{"formula": "an O vacancy near the interface of amorphous Al2O3 on β-Ga2O3(-201)", "case": "0.8 Å into the β-Ga2O3 from interface 2, at a site bonded to 3 Ga", "xc": "HISS", "remark": "one site in one model; a metastable level in HSE06; the same calculation in HSE06 missed its lab check", "defect transition energy (+1/0) measured upward from the top of the β-Ga2O3 valence band [eV]": 3.46}
{"formula": "O vacancy near the amorphous SiO2/β-Ga2O3(-201) interface", "case": "1.4 Å into the amorphous SiO2 from interface 1, at a site bonded to 2 Si", "xc": "r²SCAN", "remark": "one site in one model; not converged with the cell's size; the same calculation in HSE06 missed its lab check", "defect transition energy (+2/0) measured upward from the top of the β-Ga2O3 valence band [eV]": 2.38}